Computed values

1. Mg3ZnO4 [Pm-3m]: PBE+D3 energy relative to the Pmmm structure -0.59 meV/atom
2. orthorhombic PbRbI2Br [#47], initial space group P21/m: PBEsol (remark: doubtful) energy relative to the Pmmm structure -0.08 meV/atom
3. hexagonal Co3Mn [#194]: MACE-MPA-0 (machine-learned potential) energy relative to the Pmmm structure -27.21 meV/atom
4. orthorhombic PbCsI2Br [#47], initial space group P21/m: PBEsol energy relative to the Pmmm structure -0.08 meV/atom
5. monoclinic PbTlI2Br [#11]: MACE-MPA-0 (machine-learned potential) energy relative to the Pmmm structure -40.05 meV/atom
6. 2H AlCu3 martensite: EAM (force field) energy relative to the Pmmm structure 4.44 meV/atom